In4Se2S [R-3m], under 1.5 GPa pressure by r²SCAN+rVV10 -> density of states within about 0.2 eV of the Fermi level 0.396 states/eV per atom
CaAu3B [P4mm] by DFT (r2SCAN) -> density of states within about 0.2 eV of the Fermi level 0.238 states/eV per atom
Al4CoRu2 [R-3m], [11-20] axis strained by +2%, remaining dimensions unchanged by DFT (r2SCAN) -> density of states within about 0.2 eV of the Fermi level 0.504 states/eV per atom, energy relative to the unstrained cell 4.840 meV/atom, uniaxial stress, positive in tension 5.369 GPa
SrPtAs [P-6m2] by WC -> density of states within about 0.2 eV of the Fermi level 0.497 states/eV per atom, mean Fermi velocity 5.834 10⁵ m/s
Ni2Ge [Pmmn] by LDA (VWN) -> density of states within about 0.2 eV of the Fermi level 0.409 states/eV per atom
Ti4PdAg3 [P4/mmm], on the lattice of Sc4PdAg3 by r²SCAN+SOC -> density of states within about 0.2 eV of the Fermi level 0.882 states/eV per atom, largest spin moment on one atom 1.084 μB, largest orbital moment on one atom, in size 0.011 μB
CoLaSi [I41md] by MS1 -> density of states within about 0.2 eV of the Fermi level 0.686 states/eV per atom
Zn2RuZr2 [I4/mmm] by optB88-vdW -> density of states within about 0.2 eV of the Fermi level 0.818 states/eV per atom